Task: estimate the DD-PBE0 on HSE06 geometries result for the complex formed by Hf replacing Al and Hf replacing Al (Hf_Al–Hf_Al) in α-aluminum oxide (charge +1, spin 1/2, about D3 symmetry, nucleus: Al with 6 O at 1.84 to 1.97 Å, 3.27 Å from the atom with the most spin, mean of 6 alike).
Answer: ²⁷Al C_Q 2.32 MHz and local spin population from Voronoi analysis 0.000 electrons

Q: What does HISS give for an As vacancy near the interface of Al2O3 on Ga-terminated GaAs(001) (4.7 Å into the GaAs from interface 1, the upper cation-terminated (001) face of GaAs against Al2O3, at a site bonded to 4 Ga) (remark: one site in one model; a nearby site is lower; a lower state of another sort isn't counted; the same calculation in HSE06 missed its lab check)?
A: The (+3/+1) charge transition level above the VBM of GaAs is 0.15 eV.

Task: estimate the rev-vdW-DF2 result for Al/Ru-terminated RuAl(110) with adsorbed AlH.
Answer: smallest bond length between Al of the adsorbate and Ru of the surface 2.38 Å, nearest-neighbour distance from adsorbate Al to surface Al 2.85 Å, smallest bond length between H of the adsorbate and Ru of the surface 1.70 Å and intra-adsorbate Al–H bond length 1.92 Å

Q: What does transition-state theory with Eckart tunneling on PW6B95-D3(BJ)//ωB97X-D3(BJ) give for the vapor-phase ligand metathesis of NbHF4 with SiH4 giving NbH2F3 and SiH3F (remark: not checked against measurements)?
A: The log10 of the bimolecular rate constant in cm³/(molecule·s) at 100 °C (high-pressure limit) is -23.4, the log10 of the bimolecular rate constant in cm³/(molecule·s) at 200 °C (high-pressure limit) is -21.2, the log10 of the bimolecular rate constant in cm³/(molecule·s) at 300 °C (high-pressure limit) is -19.8 and the log10 of the bimolecular rate constant in cm³/(molecule·s) at 400 °C (high-pressure limit) is -18.8.

Task: estimate the LDA result for Sn-alloyed RP Sr5Ti4O13 (2 Ti → Sn per 2 f.u.) (lowest arrangement found, stress-free, space group Cc, the ideal Ruddlesden-Popper cell's axes a ≤ b) (remark: not checked against measurements; functionals disagree on whether it's polar; includes local shifts around the defects).
Answer: site-averaged Ti polar displacement δ_a 0.009 Å, average polar displacement of Ti along b 0.009 Å and mean polar off-centring of titanium along the c axis 0.009 Å

Q: What does dielectric-dependent r2SCAN hybrid on r2SCAN geometries give for interstitial Li at the perfect basal screw dislocation in hexagonal gallium nitride [#186] (Burgers vector 1/3⟨11-20⟩, line along ⟨11-20⟩, core structure: shuffle set, in the middle of a six-membered ring, one defect per 12.7 Å of line) (remark: the same calculation in r2SCAN missed its lab check in Si)?
A: The segregation energy to the dislocation for charge state +1, sign chosen so that positive means attraction is 0.19 eV.

Task: estimate the rev-vdW-DF2 result for an ordered monolayer of the alcohol C10H5F17O (R-OH → RO* + ½ H2, R = 1H,1H,2H,2H-perfluorodecyl) on bare Ni(111) substrate (packing density 2.75 molecules/nm², 1 per supercell) (remark: not checked against measurements; uncertain by about 0.2 μB).
Answer: adsorption-induced change in the spin magnetic moment of the ferromagnetic slab 0.1 μB per molecule

Task: estimate the HISS + one-dimensional multiphonon theory with HSE06 coupling result for Zn replacing Hf (Zn_Hf) in zircon-type hafnium silicate (spin magnetic moments of 1 and 0 μB in charge states +1 and 0, respectively) (remark: the same atoms are lower as another defect; from an extrapolated curve; near or past the s-wave limit, so it only shows fast capture; such values missed their lab check badly, and real capture can be far faster).
Answer: hole-capture cross section of the 0 charge state at room temperature, direct multiphonon process 2.8e-14 cm²

Task: estimate the r2SCAN+rVV10 result for a 5-atom Bi nanocluster on a single-layer 1T-SnS2 nanosheet (lowest-energy structure found, unreacted with the surface) (remark: this method missed its lab check; the intact adatom is only metastable).
Answer: energy gain per atom on clustering of isolated adatoms (positive if clustering is favorable) 1.51 eV and binding energy of one atom to the rest of the adsorbed cluster, relative to an isolated adatom (positive if bound) 1.57 eV

Q: What does DD-PBE0 on HSE06 geometries give for Nb replacing Si (Nb_Si) in β-silicon nitride (charge 0, spin 1/2, about Cs symmetry, nucleus: Si with 4 N at 1.71 to 1.76 Å, 3.0 Å from the atom with the most spin, mean of 2 alike) (remark: the isotropic part lacks core polarization)?
A: The isotropic hyperfine constant a(²⁹Si) is -16.4 MHz and the ²⁹Si anisotropic hyperfine parameter b (with A∥ = a + 2b) is 0.50 MHz.

Task: estimate the DD-PBE0 on r2SCAN+rVV10 geometries result for rock-salt MgO with 2 Ti for Mg and 4 Li for Mg in 16 formula units (lowest arrangement found, stress-free, space group C2/m) (remark: not checked against measurements).
Answer: computed E_gap 5.91 eV

Task: estimate the PBEsol ΔSCF on r2SCAN+rVV10 geometries result for a C atom (bonded to 3 H and C) of intact adsorbed EtSH on bare (111) face of Cu2O (surface coverage 0.81 nm⁻²) (remark: its lab check passed, but had no case like this; another termination may be more stable; the surface is metastable, as it has a lower form).
Answer: C 1s core ionization energy (relative to the vacuum level of the surface with no adsorbate, calibrated using one experimental peak) 290.39 eV

Q: What does r2SCAN-D4//ωB97X-D3(BJ) give for the gas-phase dissociative electron attachment e⁻ + TiH(iPr)3 → Ti(iPr)3 + H⁻ (remark: not checked against measurements)?
A: The minimum energy thermochemically required for the reaction at 0 K is 2.21 eV.

Q: What does r²SCAN give for Cu replacing La (Cu_La) in A-lanthana (spin magnetic moments of 0 and 1 μB in charge states 0 and -1, respectively) (remark: it has rearranged away from the named sites; the host also self-traps holes; such barriers missed their lab check, and real ones can be far lower)?
A: The classical h⁺ capture barrier (CCD curve crossing, q_initial = -1) is 0.02 eV and the non-radiative hole-capture barrier by Marcus theory, starting from charge state -1 is 0.01 eV.

Task: estimate the DD-r2SCAN result for the complex formed by Ca replacing Y and F replacing O (Ca_Y–F_O) in bixbyite yttria (lowest formation energy configuration for each q) (remark: the supercell may bias an open shell's anisotropy; not checked against measurements).
Answer: lowest principal value of the elastic dipole tensor for q = +1, E_F = E_VBM (positive = expansive) 2.7 eV, second-largest principal value of the elastic dipole tensor P_ij at q = +1 with the Fermi level at the valence band edge (positive sign for expansion) 4.0 eV and maximum principal elastic dipole, charge +1, E_F − E_VBM = 0 (positive for expansion) 4.9 eV

Task: estimate the rev-vdW-DF2 result for CH3CH2I(ads) on Rh(111) with an initial acetylacetonate coverage of 1.9 per nm² (1.57 nm² cell, acac: acetylacetonate).
Answer: Bader net charge Q_ads 0.18 e, work function change upon adsorption, ΔΦ -0.30 eV and ω_max of the adsorbate (harmonic) 3041 cm-1

Task: estimate the HSE result for an N vacancy with added O near the interface of Si3N4 on the polar faces of GaN (3.9 Å inside GaN from interface 1, Si3N4/GaN on the (0001) Ga face) (remark: one site in one model; not checked against measurements).
Answer: E_pass (vs. O2 molecules, E_F at GaN midgap, exothermic if negative) -5.10 eV and passivation reaction energy (negative if exothermic) from H2O, releasing H2 (Fermi level at mid-gap of GaN) -2.49 eV

Task: estimate the r²SCAN result for a free-standing 0.63 nm diameter [001] nanowire of Pt2Si [I4/mmm] (12 atoms per repeat, as Pt8Si4, 300 K, current along the wire, by projection on atomic spheres).
Answer: fraction of the ballistic conductance carried by undercoordinated atoms 97.0 %

Task: estimate the r2SCAN+rVV10//rev-vdW-DF2 result for the reaction Ni(CH2CHCH2)(Cp)* + H* → Ni(Cp)* + CH3CHCH2* on Al-terminated Ni2Al3(10-11) (remark: this method puts whole depositions too far uphill).
Answer: ΔE_r (each adsorbed species calculated separately) -3.54 eV

Task: estimate the r²SCAN result for m-ZrO2 (space group P21/c) with Al substituting 12.5% of the cations, 3.12% of the O sites vacant for charge compensation and the dopants clustered on adjacent sites (fully relaxed Zr28Al4O62 supercell) (remark: not checked against measurements).
Answer: shortest pseudocubic lattice parameter 5.125 Å, intermediate pseudocubic lattice parameter 5.152 Å and longest pseudocubic lattice constant 5.307 Å

Q: What does rev-vdW-DF2//r2SCAN+rVV10 give for SiH3(NiPr2) adsorbed on amorphous HfO2 (F: 6.7 nm⁻²) (molecular adsorption, coverage 0.84 nm⁻²) (remark: not checked against measurements; one small patch, and a learned potential made the glass; the surface is metastable, as it has a lower form)?
A: The E_ads (negative for stable adsorption) is -0.91 eV.

Task: estimate the LAK on r2SCAN geometries result for an In atom (neighbours O at 2.10, 2.11, 2.14, 2.19, 2.24 and 2.34 Å; nearest metal Ga at 2.94 Å; 8.13 Å from the defect) at an O vacancy holding one H (charge 0; as H on metal; the missing O was bonded to 2 Ga and 2 Zn; nearest metals Zn at 1.7 Å, Zn at 2.0 Å, Ga at 2.2 Å, Ga at 2.4 Å and Zn at 3.4 Å) in amorphous InGaZnO4 (remark: not checked against measurements; a learned potential made the glass; the isotropic part lacks core polarization; this form is never the stable one in HSE06).
Answer: isotropic part of the ¹¹⁵In hyperfine tensor 57.4 MHz, ¹¹⁵In hyperfine coupling tensor principal component (smallest in magnitude) 55.0 MHz, ¹¹⁵In A-tensor principal value (middle by absolute value) 55.1 MHz and principal value of A(¹¹⁵In) with the largest magnitude 62.2 MHz

Task: estimate the r2SCAN+rVV10//rev-vdW-DF2 result for Rh(CH2CHCH2)(CO)2 on Al/Rh-terminated RhAl(110) with 7.9 preadsorbed H atoms/nm² (surface cell area 1.01 nm²) (remark: the same calculation in rev-vdW-DF2 missed its lab check on clean surfaces).
Answer: adsorption energy (negative values indicate binding) -2.58 eV and adsorption energy relative to that on the clean surface (positive = destabilized) 0.75 eV

Q: What does RPBE on rescaled r2SCAN geometries give for the V-C pair (V on Cu's site and interstitial C) in cubic copper [#225] (supercell size: 108 sites) (remark: not checked against measurements)?
A: The maximum binding energy among the configurations examined (attraction positive) is 1.068 eV.

Q: What does G₀W₀@r2SCAN + r2SCAN+rVV10 relaxation energies give for interstitial B in Al2SbAs [P-4m2] (an ordered alloy) (remark: a lower state may be missing; spin-orbit coupling matters here, and is left out; not converged with the cell's size; not checked against measurements)?
A: The (1+/0) charge transition level above the VBM is 0.59 eV and the (0/1-) charge transition level above the VBM is 1.29 eV.

Q: What does LDA give for TiO2:La,P (rutile, 1 La_Ti + 1 P_Ti in 16 f.u.) (lowest-energy arrangement identified, zero stress, space group P1, ideal rutile cell setting with a ≤ b) (remark: the same calculation in PBEsol on the r2SCAN+rVV10 structure missed its lab check; the rutile cell is partly reconstructed; the rutile cell can't hold a distortion that may lower it)?
A: The electronic dielectric constant along a is 6.39, the ε^∞_bb is 6.56 and the ε_∞ along c is 7.25.

Q: What does optB88-vdW//rev-vdW-DF2 give for CH2OH adsorbed on Ru(10-15) precovered with 1.2 chd per nm² (1.69 nm² cell, chd: 1,3-cyclohexadiene) (remark: the same calculation in rev-vdW-DF2 missed its lab check on clean surfaces)?
A: The E_f [CH4(g)/H2O(g)/H2(g) reference] is 0.64 eV.

Task: estimate the rev-vdW-DF2 result for the band of the Si-O stretch of OH bonded to Hf and Si (one mode per cell) at the reacting site after the step O-H* + Hf(OEt)4 → O-Hf(OEt)3* + EtOH on OH-terminated α-cristobalite SiO2(101) with 4.9 single Si-OH groups per nm² (cell area 1.6 nm²) (remark: such values missed their lab check in r2SCAN+rVV10; the product may have lower forms).
Answer: ω_harm 853 cm-1

Task: estimate the LAK on r2SCAN geometries result for an O atom (bonded to 2 Ga and 1 Zn; 2.73 Å from the defect) at interstitial H (charge +1; as a hydroxyl; nearest metals Zn at 2.4 Å, Ga at 2.4 Å, Zn at 2.4 Å, Ga at 2.6 Å and Zn at 3.0 Å) in amorphous Ga-Zn oxide (Ga:Zn = 1:1) (remark: such values missed their lab check; a learned potential made the glass; the sign means little, as η is near 1).
Answer: ¹⁷O quadrupole coupling C_Q (eQV_zz/h) -4.56 MHz

Task: estimate the r2SCAN+rVV10 result for the reaction N-H* + SiH3(NiPr2) → N-SiH3* + HNiPr2 (first ligand exchange) on TiN(111), with a full layer of NH in the places of the next N (0.93 nm² surface cell) (remark: not checked against measurements).
Answer: adsorption energy before reaction (negative if bound) -0.55 eV, reaction energy from separated reactants to separated products -0.83 eV, product-complex energy relative to the separated reactants (products adsorbed, not yet desorbed) -1.28 eV and E_des (product) 0.45 eV

Q: What does HSE give for the complex formed by Al replacing Ge and N replacing O (Al_Ge–N_O) in alpha-quartz germania [#152] (charge 0, spin 1, about C1 symmetry, nucleus: O with 1 Al at 1.71 Å and 1 Ge at 1.71 Å, 2.82 Å from the atom with the most spin)?
A: The smallest-magnitude principal value of the ¹⁷O hyperfine tensor is -1.09 MHz, the ¹⁷O HFC principal value A_ii (second largest in magnitude) is -1.40 MHz, the ¹⁷O A-tensor eigenvalue of largest magnitude is -7.92 MHz and the core spin-polarisation contribution to A_iso(¹⁷O) is 1.68 MHz.

Q: What does RPBE on r2SCAN geometries give for Sn on Mo's site in amorphous Mo2C (mean over sites) (remark: not checked against measurements; a learned potential made the glass; some hops differ from the host atom's; only 2 sites gave a value; sites were chosen for an easy hop of the host's atom)?
A: The vacancy-hop activation energy relative to Mo self-diffusion (migration barrier difference minus binding energy) is -1.05 eV.